Within DFT (PBE), the Hf_Nb defect (next to 3 C and 3 O) in Nb2CO (space group P-62m) (16.7% Hf) is found to have a density of states within about 0.4 eV of the Fermi level of 0.132 states/eV per atom.

The Mg_In defect in Ag6InSn (space group Pmm2) (1 in 4) was studied in r2SCAN+rVV10, where its density of states within about 0.4 eV of the Fermi level equals 0.269 states/eV per atom.